Simulation summary

α-cristobalite SiO2(101) with 4.9 single silanols per nm², C atom (in C4H9Cl2HfO; bonded to O and 3 C) of the adsorbed product of the step O-HfCl3* + tBuOH → O-HfCl2(OtBu)* + HCl (earlier: HfCl4 binds at O-H and loses Cl as HCl), coverage 0.61 per nm² by r²SCAN on r²SCAN+rVV10 geometries (remark: the product may have lower forms) => ground-state partial charge on C from Bader analysis 0.48 e, Q_Bader of C (final state, incl. core-hole charge) -0.58 e, number of electrons gained by the adsorbate on core-hole formation from Bader analysis, which overestimates the charge transfer 0.10